DFT results

RPBE//r²SCAN+rVV10 gives the reaction O(g) → O(surface) on Ge(111) with a full H monolayer, one per outermost Ge, plus 21.7 adsorbed O per nm² (1.25 nm² supercell) (remark: r2SCAN+rVV10 missed its lab check on metals; a rebuilt layer, which a real surface needn't reach) an integral reaction energy at this coverage, averaged from zero coverage of -5.07 eV.

RPBE//r²SCAN+rVV10 predicts that the reaction Br(g) → Br(surface) on initially clean Si(111)-(2×2) adatom–rest-atom surface after adsorption of 3.9 Br atoms per nm² (1.53 nm² supercell) (remark: r2SCAN+rVV10 missed its lab check on metals) has an integral reaction energy at this coverage, averaged from zero coverage of -3.11 eV.

RPBE//r²SCAN+rVV10 gives the reaction HF(g) → HF(surface, split or whole) on diamond(100)-(2×1):H (one H on each dimer atom) with 4.0 HF/nm² adsorbed (1.01 nm² supercell) (remark: r2SCAN+rVV10 missed its lab check on metals; a rebuilt layer, which a real surface needn't reach) an integral reaction energy at this coverage, averaged from zero coverage of 0.28 eV and a mean energy of reaction for raising the coverage from 3.0 per nm² to this value of -0.22 eV.